crystal & space group & method & result \\
\hline
LaMg3As3 & R-3 & r2SCAN & enthalpy of formation -1.07 eV per atom \\
clinopyroxene MgFeSi2O6 & C2/c, monoclinic & r2SCAN+U & mean atomic volume 10.4 Å³ per atom \\